Within DFT-r2SCAN, Ba3CaAm2O9 (space group #164) is found to have a hole mass (in the ab plane) of 2.6 m_e and a hole mass (along c) of 27 m_e.
Within r2SCAN+U, LiU3O8 (space group #38) is found to have a hole mass (along c) of 7.4 m_e.
Within r2SCAN+rVV10, C7H7Br (space group #4) is found to have a hole mass (along b) of 0.91 m_e and a hole mass (along a) of 0.92 m_e.
Li2TlPS4 (space group #121) was studied in DFT-r2SCAN, where its hole mass (in the ab plane) equals 0.45 m_e and its hole mass (along c) equals 1.7 m_e.
Rb3SiF7 (space group #127) was studied in DFT-r2SCAN, where its hole mass (in the ab plane) equals 3.5 m_e and its hole mass (along c) equals 14 m_e.
Within DFT-r2SCAN, CaTa2O3(PO4)2 (space group #15) is found to have a hole mass (at 20° from [10−1]) of 2.6 m_e, a hole mass (at 32° from [101]) of 5.3 m_e and a hole mass (along b) of 9.5 m_e.
Within DFT-r2SCAN, Ba2ZnSe2F2 (space group P-4m2) is found to have a hole mass (in the ab plane) of 1.0 m_e.
Ag4BeF6 (space group #9) was studied in DFT-r2SCAN, where its hole mass (at 18° from the normal to the ab plane) equals 3.6 m_e, its hole mass (along b) equals 8.6 m_e and its hole mass (at 18° from a) equals 26 m_e.
C18H8N4O2 (space group C2/m) was studied in r2SCAN+rVV10, where its hole mass (at 15° from [101]) equals 0.92 m_e, its hole mass (along b) equals 4.0 m_e and its hole mass (at 32° from c) equals 22 m_e.
C12H8FeN10 (space group #12) was studied in r2SCAN+rVV10, where its hole mass (along b) equals 0.71 m_e and its hole mass (along c) equals 13 m_e.
KScIn2Cl6 (space group R-3) was studied in r2SCAN+rVV10, where its hole mass (in the ab plane) equals 4.1 m_e and its hole mass (along c) equals 2.5 m_e.
Within DFT-r2SCAN, MnMo2S4 (space group #12) is found to have a hole mass (along b) of 0.55 m_e, a hole mass (at 30° from [101]) of 0.81 m_e and a hole mass (at 14° from [10−1]) of 5.0 m_e.
Ag5(BF4)F4 (space group #82) was studied in DFT-r2SCAN, where its hole mass (in the ab plane) equals 8.9 m_e and its hole mass (along c) equals 17 m_e.
Ca2NbWO6 (space group #14) was studied in r2SCAN+U, where its hole mass (along b) equals 1.8 m_e, its hole mass (at 4° from a) equals 5.3 m_e and its hole mass (at 4° from the normal to the ab plane) equals 14 m_e.
Within r2SCAN+rVV10, SnP2Se6 (space group #146) is found to have a hole mass (in the ab plane) of 0.63 m_e.
Within r2SCAN+rVV10, BaScTe3 (space group C2/m) is found to have a hole mass (along b) of 0.59 m_e, a hole mass (along c) of 0.64 m_e and a hole mass (normal to the bc plane) of 7.0 m_e.